Q: What does LDA+SOC give for Pb substituting for Ti in C15 TiCo2 (Fd-3m) (1 in 8)?
A: The density of states within about 0.4 eV of the Fermi level is 1.434 states/eV per atom.

Task: estimate the HISS result for a neutral Y vacancy (site 1 of 2) in Y2ZnGa3 (P3m1) (24-atom cell).
Answer: density of states within about 0.4 eV of the Fermi level 0.252 states/eV per atom

Q: What does SOGGA give for neutral H in an interstitial position in La6IrP2Se3 (P-1, triclinic) (36-atom supercell)?
A: The density of states within about 0.4 eV of the Fermi level is 0.494 states/eV per atom.

Task: estimate the HSE result for a P-for-C substitution (site 2 of 2) in dimolybdenum carbide (P-31m, trigonal) (1/9 substitution).
Answer: density of states within about 0.4 eV of the Fermi level 0.511 states/eV per atom

Task: estimate the r²SCAN result for PtAg4 (R-3m, rhombohedral).
Answer: density of states within about 0.4 eV of the Fermi level 0.315 states/eV per atom

Q: What does SOGGA give for Mg4HfZrFe2Rh8 (I4/mmm, tetragonal)?
A: The density of states within about 0.4 eV of the Fermi level is 0.370 states/eV per atom, the spin polarisation near the Fermi level is -4.77 % and the largest spin moment on one atom is 3.211 μB.

Q: What does MS-B86bl give for a neutral missing Au atom in Au4Ag4Sn (I4/mmm, tetragonal) (27-atom supercell)?
A: The density of states within about 0.4 eV of the Fermi level is 0.286 states/eV per atom.

Task: estimate the OFR2 result for TaRuPt2 (P4/mmm, tetragonal).
Answer: density of states within about 0.4 eV of the Fermi level 0.535 states/eV per atom

Task: estimate the r²SCAN result for Ag7CuAu (Cm).
Answer: density of states within about 0.4 eV of the Fermi level 0.254 states/eV per atom and energy of mixing from Ag7Cu2 and Ag7Au2 in the C2/m structure 0.418 meV/atom

Task: estimate the BEEF-vdW result for SrAu2In (P63/mmc, hexagonal).
Answer: density of states within about 0.4 eV of the Fermi level 0.476 states/eV per atom

Q: What does r²SCAN give for Sr3RhN3 (P63/m, hexagonal)?
A: The density of states within about 0.4 eV of the Fermi level is 0.568 states/eV per atom.

Q: What does SG4 give for Au substituting for Pt in PtCu6 (R-3m) (1 in 4)?
A: The density of states within about 0.4 eV of the Fermi level is 0.307 states/eV per atom.

Task: estimate the GGA-PBEsol result for neutral B in an interstitial position in Pt2Cu3 (C2/m, monoclinic) (30-atom supercell).
Answer: density of states within about 0.4 eV of the Fermi level 0.542 states/eV per atom

Task: estimate the HSE result for a neutral missing La atom in La2PtPdP2 (P-6m2, hexagonal) (24-atom supercell).
Answer: density of states within about 0.4 eV of the Fermi level 0.237 states/eV per atom

Q: What does HSE give for a neutral Pt-on-Pd antisite (site 1 of 7) in PtPd14Cu (Amm2) (48-atom cell)?
A: The density of states within about 0.4 eV of the Fermi level is 1.165 states/eV per atom.

Task: estimate the LDA result for Zn substituting for Si (site 1 of 2) in CaLaAgSi3 (Fmmm) (1 in 12).
Answer: density of states within about 0.4 eV of the Fermi level 0.357 states/eV per atom

Q: What does r²SCAN give for a Ga-for-Mn substitution in YCuMnTe3 (Cmcm, orthorhombic) (1/6 substitution)?
A: The density of states within about 0.4 eV of the Fermi level is 0.212 states/eV per atom, the spin polarisation near the Fermi level is 54.26 %, the net spin moment of the cell is 24.12 μB and the largest spin moment on one atom is 4.379 μB.

Task: estimate the GGA-PBEsol result for a neutral missing Y atom in CaYAgAl (F-43m, cubic) (32-atom supercell).
Answer: density of states within about 0.4 eV of the Fermi level 0.635 states/eV per atom

Q: What does WC give for a Sn-for-Bi substitution in Cs3Bi2 (C2/c, monoclinic) (12.5% Sn substitution)?
A: The density of states within about 0.4 eV of the Fermi level is 0.858 states/eV per atom.

Task: estimate the GGA-PBEsol result for Ta5AlSi2 (I4/mcm, tetragonal).
Answer: density of states within about 0.4 eV of the Fermi level 0.282 states/eV per atom, shear modulus (Hill average) 140.3 GPa, Young's modulus (Hill average) 345.7 GPa, elastic constant C11 420.5 GPa, elastic constant C12 103.7 GPa and elastic constant C13 127.2 GPa

Q: What does r²SCAN give for Au3Cu2 (R-3m, rhombohedral)?
A: The density of states within about 0.4 eV of the Fermi level is 0.294 states/eV per atom.

Q: What does LDA give for Fe4CoNi7 (P-1, triclinic)?
A: The density of states within about 0.4 eV of the Fermi level is 1.051 states/eV per atom, the spin polarisation near the Fermi level is -55.71 % and the largest spin moment on one atom is 2.611 μB.

Task: estimate the LDA result for a neutral Ir-on-Ge antisite (site 1 of 2) in SrLaIr4Ge4 (P4/mmm, tetragonal) (30-atom supercell).
Answer: density of states within about 0.4 eV of the Fermi level 0.406 states/eV per atom

Task: estimate the LDA result for a neutral missing S atom (site 3 of 6) in HfNbPtS6 (P3m1, trigonal) (36-atom supercell).
Answer: density of states within about 0.4 eV of the Fermi level 0.223 states/eV per atom

Q: What does r2SCAN+SOC give for a neutral W-on-Rh antisite (site 1 of 2) in MgWRh6 (P4/mmm, tetragonal) (32-atom supercell)?
A: The density of states within about 0.4 eV of the Fermi level is 0.761 states/eV per atom.

Task: estimate the HISS result for a Ni-for-Au substitution in La2Au (Pnma, orthorhombic) (1/8 substitution).
Answer: density of states within about 0.4 eV of the Fermi level 0.729 states/eV per atom

Q: What does LDA give for MnIn2S2Se2 (Cm)?
A: The density of states within about 0.4 eV of the Fermi level is 0.172 states/eV per atom and the largest spin moment on one atom is 4.261 μB.

Task: estimate the HSE result for a neutral Au vacancy (next to 5 Sb and 1 Sn) in Au3SnSb2 (I4/mmm) (30-atom cell).
Answer: density of states within about 0.4 eV of the Fermi level 0.343 states/eV per atom

Task: estimate the LDA result for a neutral missing Se atom (next to 1 Sn, 1 Ti and 1 Zr) in ZrTi2SnSe8 (C2/m, monoclinic) (36-atom supercell).
Answer: density of states within about 0.4 eV of the Fermi level 0.288 states/eV per atom

Task: estimate the LDA result for a Zn-for-Al substitution (4-fold site) in Sr2Pt4CuAl3 (P-4m2, tetragonal) (1/12 substitution).
Answer: density of states within about 0.4 eV of the Fermi level 0.433 states/eV per atom

Q: What does GGA-PBEsol give for Mn5Si3 (P63/mcm)?
A: The density of states within about 0.4 eV of the Fermi level is 1.169 states/eV per atom.

Q: What does r²SCAN give for an In-for-Nb substitution (site 1 of 2) in NbRh (Pmma, orthorhombic) (1/12 substitution)?
A: The density of states within about 0.4 eV of the Fermi level is 0.824 states/eV per atom.